Simulation summary

Mn3Al4 (1 1 0) [Immm, #71] / DFT (r2SCAN) / work function Φ: 4.47 eV
Nb2CuAl3 (3 1 0) [P4_332, #212] / DFT (r2SCAN) / work function Φ: 4.21 eV
A15 Mo3Ir (2 2 1) / DFT (r2SCAN) / work function Φ: 4.33 eV
Sr2Ge3 [Cmcm], (131) surface / DFT (r2SCAN) / work function Φ: 3.25 eV